harmonic transition-state theory on optB88-vdW//rev-vdW-DF2 predicts that CCC(ads) → C2(ads) + C(ads) on mixed-terminated (Ni/Si) NiSi(111) (remark: the same calculation in rev-vdW-DF2 missed its lab check on barriers; the surface itself rearranges; a much lower path may exist) has a log10(k_rev/s⁻¹) at 300 °C, per site at unit coverages of -2.6.